Formula & Case & Functional & Remark & Lower frequency of the two H modes orthogonal to the reaction coordinate in a rigid host [1/cm] & Frequency ν of the stiffer of the two H vibrations perpendicular to the diffusion path, host held fixed [1/cm] \\
\hline
transition state of hydrogen in-diffusion at the Ni–Si-terminated NiSi(010) surface & axes b < a < c, the most weakly bound atom of an adsorbed layer of 10.4 H atoms/nm² (6 per cell), with the others left on the surface, between its most stable site up to 2.15 Å deep and that 2.15 to 4.3 Å deep & rev-vdW-DF2 & - & 376 & 1962 \\
the transition state for diffusion of H into the Mo(100) surface & the most weakly bound atom of an adsorbed layer of 10.1 H atoms/nm² (8 per cell), with the others left on the surface, between its most stable site up to 2.15 Å deep and that 2.15 to 4.3 Å deep & rev-vdW-DF2 & - & 1358 & 2024 \\
the transition state for diffusion of H into the stepped Rh(211) surface & the most weakly bound atom of an adsorbed layer of 9.9 H atoms/nm² (7 per cell), with the others left on the surface, between its most stable site on the surface and that up to 2.15 Å deep & rev-vdW-DF2 & the saddle leads to a state with another adatom moved & 1527 & 1617 \\